Calculated properties

r2SCAN+rVV10 predicts that K<sub>2</sub>GeSe<sub>3</sub> (space group P-1, #2) has a minimum germanium–selenium bond distance d<sub>min</sub> of 2.30 Å and a minimum potassium–selenium bond distance d<sub>min</sub> of 3.28 Å. DFT-r2SCAN predicts that AmCuOTe (space group P4/nmm, #129) has an average Bader charge of Cu of 0.24 e, an average Bader charge of Am of 1.86 e, an average Bader charge of O of -1.31 e and an average Bader charge of Te of -0.78 e. DFT-r2SCAN predicts that Al<sub>8</sub>CoFe<sub>2</sub> (space group C2/m, #12) has a volume dependence of the magnetic moment, ∂ln m/∂ln V of 4.00 and a bulk modulus B of 108 GPa. DFT-r2SCAN gives Pd<sub>8</sub>PTe<sub>2</sub> (space group C2/m, #12) an imaginary part of the dielectric constant due to interband transitions at 0.5 eV of 80, an imaginary part of the dielectric constant due to interband transitions at 0.75 eV of 47, an imaginary part of the dielectric constant due to interband transitions at 1 eV of 30, an imaginary part of the dielectric constant due to interband transitions at 1.25 eV of 25, an imaginary part of the dielectric constant due to interband transitions at 1.5 eV of 20 and an imaginary part of the dielectric constant due to interband transitions at 2 eV of 14. DFT-HSE06 gives CoLiSe<sub>2</sub> (space group P-3m1, #164) a computed minimum direct energy gap of 1.74 eV and a bandgap calculated with spin–orbit coupling (SOC) of 1.07 eV. DFT-r2SCAN predicts that HfZr2Ni4Bi2Sb2 (space group I-42m) has a minimum nickel–antimony bond distance d<sub>min</sub> of 2.58 Å, a minimum zirconium–nickel bond distance d<sub>min</sub> of 2.59 Å, a minimum hafnium–nickel bond distance d<sub>min</sub> of 2.61 Å and a minimum nickel–bismuth bond distance d<sub>min</sub> of 2.70 Å. DFT-r2SCAN gives PuFeLiO<sub>6</sub> (space group P4<sub>2</sub>nm, #102) a heat of formation of -1.98 eV/atom. DFT-r2SCAN predicts that AgNiSb<sub>2</sub> (space group P-3m1, #164) has an antimony electric field gradient (V<sub>zz</sub>) of 5.92 ×10²¹ V/m², an EFG asymmetry (Sb) of 0.00, an absolute value of eQV_zz/h at the antimony nucleus of 77.8 MHz and a highest Sb NQR frequency of 23.3 MHz. DFT-HSE06 gives MgCuGe<sub>2</sub>O<sub>6</sub> (space group C2/c, #15) a computed minimum direct energy gap of 3.93 eV. DFT-r2SCAN gives Pd<sub>2</sub>Mg<sub>3</sub>Y (space group P6/mmm, #191) a n(Y 4d) per atom summed over filled states of 2.1, a barycentre of the filled part of the Y 4d band referenced to the Fermi energy of -1.72 eV, a n(Pd 4d) per atom summed over filled states of 9.6 and a barycentre of the filled part of the Pd 4d band referenced to the Fermi energy of -3.24 eV. DFT-r2SCAN gives Sn<sub>3</sub>FeLa (space group I4mm, #107) an absorption cross section per unit volume of a small sphere in water from 400 to 700 nm of 13 μm²/μm³ and an absorption cross section per unit volume of a small sphere in water from 700 to 1350 nm of 4.1 μm²/μm³. DFT-r2SCAN predicts that TmNi4B (space group P6/mmm) has a bandwidth of hyperbolic dispersion of 0.00 eV and a mean interband ε″ (800–2500 nm) of 46.